DFT results

SevenNet-l3i5 (machine-learned potential) run on rhombohedral Ge₂SiSn (space group R3m, #160), +3% biaxial strain in the (0001) plane, other dimensions held finished: ΔE vs. the undeformed cell = 19.72 meV per atom, ⟨σ∥⟩ (tension positive) = 3.899 GPa